{"formula": "transition state for diffusion of F into the Si-terminated C49-TiSi2(021) surface", "case": "axes a < c < b, 1.2 F atoms/nm², between its most stable site on the surface and that up to 2.37 Å deep", "xc": "rev-vdW-DF2", "remark": "the real surface would probably be partly covered by its own adatoms", "maximum host-atom displacement [Å]": 1.80, "elastic energy of the host crystal [eV]": 1.96}
{"formula": "subsurface fluorine occupying an interstitial position in Mo(111)", "case": "F coverage of 1.9 atoms/nm², most favorable site 2.15 to 4.3 Å beneath the surface", "xc": "rev-vdW-DF2", "maximum host-atom displacement [Å]": 0.39, "elastic energy of the host crystal [eV]": 2.10}
{"formula": "atomic boron adsorbed on the Si–Ti-terminated (0001) surface of Ti5Si3", "case": "lowest-energy site at a coverage of 2.1 B/nm²", "xc": "rev-vdW-DF2", "maximum host-atom displacement [Å]": 0.51, "elastic energy of the host crystal [eV]": 0.48}
{"formula": "interstitial O in the subsurface of Si-terminated PtSi(011)", "case": "b < a < c setting, least strongly bound O of an adlayer of 5.1 nm⁻² (4/cell), others kept on the surface, lowest-energy site at 2.37 to 4.73 Å depth", "xc": "rev-vdW-DF2", "remark": "the layer reconstructs the surface, and other reconstructions may be lower; a host atom moved far off its site", "maximum host-atom displacement induced by all O atoms in the cell [Å]": 1.55, "substrate distortion energy E_dist per cell from all oxygen atoms combined [eV]": 4.10}